First-principles data

ordered Ga0.75Al0.25Sb0.25As0.75 in Cm by r2SCAN meta-GGA (remark: doubtful: it includes the strain energy of another functional's geometry) → ΔHf -0.40 eV/atom
AgAl in Cmmm by r2SCAN meta-GGA → D(E) averaged from about 0.2 eV below to about 0.2 eV above EF 0.250 states/eV per atom, mean Fermi speed 10.94 10⁵ m/s
HfZr4N5 in Immm by DFT (PBE) (remark: doubtful: it includes the strain energy of another functional's geometry) → ΔHf -1.74 eV/atom
CsCl-type PdMg in Pm-3m by r2SCAN meta-GGA → K0 104 GPa
ordered Ga0.5Al0.5As0.5Sb0.5 in R3m, +1% biaxial strain parallel to (0001) by PET-OMat-S (machine-learned potential) → strain energy 1.851 meV/atom, average in-plane stress (σxx + σyy)/2 (tensile > 0) 1.070 GPa
InAlPBi in Pm by DFT-LDA → softest optical mode frequency at q = 0 (negative if unstable) 16.47 cm-1
W4Cr in R-3m, -1% biaxial strain in the (11-20) plane by DFT (PBE) → calculated VBM–CBM gap 0.00 eV
TaW2MoS8 in P3m1, +1.5% uniaxial deformation along [1-100] by PBE+D3(BJ) → volume 17.9 A^3/atom